clean Cu(111) compared with amorphous Al2O3 with an OH density of 7.2 nm⁻², initial uptake of HfI4 with no inhibitor, precursor supplied at 10 Pa
functional: transition-state theory on r2SCAN+rVV10 (no better than guessing on published processes)
remark: this method missed its lab check on sticking probabilities; first steps on ideal surfaces, not a film's selectivity; one patch of a glass that a learned potential made; the slab has a lower form; this approach missed its lab check on selectivity; uptake on Al2O3 may be too high; uptake on Cu(111) may be too high
log10 of the uptake rate ratio of Cu(111) to Al2O3 at 150 °C: 0.0
log10 of the uptake rate ratio of Cu(111) to Al2O3 at 250 °C: 0.0
log10 of the uptake rate ratio of Cu(111) to Al2O3 at 350 °C: 0.0